DFT results

zirconium carbide [Fm-3m, #225], dissolved Rh, chemical potentials bounded by the elemental phases or spontaneous vacancy formation, competing compounds not considered by DFT-r2SCAN (remark: this method missed its lab check) → equilibrium activation energy of diffusion by C vacancies, from its most stable site (Zr-rich) 2.48 eV, equilibrium activation energy of diffusion by C vacancies, from its most stable site (C-rich) 5.45 eV